CuO (P42/mmc), (101) surface, 5.1 Å film by revPBE+D3(BJ) → E$_{vac}$ − E$_{F}$ 5.56 eV [experiment: CuO (C2/c): work function = 5.34 eV (photoemission)]
wurtzite GaP, (11$\bar{2}$0) facet, 7.8 Å thin film by PBE → surface formation energy 0.64 J/m2 [experiment: GaP (zinc-blende, F-43m): surface energy = 1.9 J/m² ((110) face)]